Simulation summary

Q: What does DFT (PBEsol) give for the (010) surface of Mg-Co-Ga compound MgCoGa₂ (P2₁/c, No. 14) (film thickness 10.7 Å)?
A: The work function φ is 4.56 eV.

Task: estimate the r2SCAN+SOC result for the (001) surface of Ba-Pd-Zn compound BaPdZn₂ (Cmcm, No. 63) (film thickness 11.3 Å).
Answer: work function φ 3.46 eV

Task: estimate the WC result for a film, in (001) orientation, of Nb-Co compound Nb₂Co₇ (about 12 Å thick, with ruthenium in place of the outermost cobalt).
Answer: work function φ 4.82 eV

Task: estimate the SOGGA result for the (110) surface of W-Mn-Fe-Al compound WMnFeAl (F-43m, No. 216) (film thickness 10.3 Å).
Answer: work function φ 4.95 eV

Task: estimate the DFT (PBEsol) result for the (110) surface of V-Cr-Ru compound V₃Cr₂Ru (P4/mmm, No. 123) (film thickness 8.2 Å).
Answer: work function φ 4.84 eV

Q: What does DFT (PBEsol) give for the (010) surface of Ba₂Cu₃O₅ (barium copper oxide) (Immm, No. 71) (film thickness 7.9 Å)?
A: The work function φ is 3.91 eV.

Q: What does r2SCAN+D3(BJ)+SOC give for a (11-20)-oriented Sc₂PAs surface (R-3m, No. 166) (film thickness 9.4 Å)?
A: The work function φ is 4.32 eV.

Q: What does DFT (LDA) give for a film, in (110) orientation, of Co-Pt-Ni-Al compound Co₂Pt₂NiAl (about 8 Å thick, with copper in place of the outermost aluminum)?
A: The work function φ is 5.13 eV.

Q: What does DFT (PBEsol) give for the (100) surface of Ag-Zn-In compound Ag₂ZnIn (I4/mmm, No. 139) (film thickness 6.2 Å)?
A: The work function φ is 4.36 eV.

Q: What does rev-vdW-DF2 give for the (11-20) surface of Hf₂PbC (hafnium lead carbide) (P6₃/mmc, No. 194) (film thickness 5.0 Å)?
A: The work function φ is 3.67 eV.

Q: What does DFT (PBEsol) give for the (110) surface of Ta-Rh-Al compound TaRh₂Al (P4/mmm, No. 123) (film thickness 10.2 Å)?
A: The work function φ is 4.71 eV.

Q: What does DFT (PBEsol) give for a (110) film of Pd8Cu (about 12 Å thick ({100} on the underlying cubic axes), with Au for the outermost Pd)?
A: The work function φ is 5.30 eV.